{"compound": "Y8P3Te4Se", "space_group": "R-3m", "system": "La substituting for Y (next to 3 P and 3 Te), 1 in 16", "method": "r2SCAN+SOC", "DOS within ~0.4 eV of E_F [states/eV per atom]": 0.365}
{"compound": "triclinic SrAu11Cu", "space_group": "#2", "system": "Va_Au^{×} center (next to 9 Au and 1 Cu), supercell of 26 atoms", "method": "DFT (r2SCAN)", "remark": "doubtful", "DOS within ~0.4 eV of E_F [states/eV per atom]": 0.252}
{"compound": "cubic BaMoO3", "system": "Te_Mo center, site fraction 1/8", "method": "DFT (r2SCAN)", "DOS within ~0.4 eV of E_F [states/eV per atom]": 0.374}
{"compound": "tetragonal NbCuAl", "space_group": "#107", "system": "Va_Nb^{×} center, supercell of 27 atoms", "method": "DFT (r2SCAN)", "DOS within ~0.4 eV of E_F [states/eV per atom]": 0.416}